{"formula": "calcium dihydride", "sg": "P4₂/nmc, tetragonal", "case": "under an applied pressure of 16 GPa", "xc": "PBE+D3(BJ)", "relative enthalpy ΔH vs. the P42/mnm polymorph [meV/atom]": -255.4}